Simulation summary

rev-vdW-DF2 gives the reaction cyclo[C(CHCH2)CHCHCHCHCH]* + O* → cyclo[C(CHCH)CHCHCHCHCH]* + OH* on Ru(10-15) (remark: this method missed its lab check) an activation barrier from the separately adsorbed reactants of 1.56 eV. rev-vdW-DF2 predicts that the step in which adsorbed MoO2Cl2 and adsorbed H react to give adsorbed MoO2Cl and adsorbed HCl on Mo(110) (remark: this method missed its lab check; probably too high; only an estimate, as no saddle converged) has an activation barrier from the separately adsorbed reactants of 2.47 eV.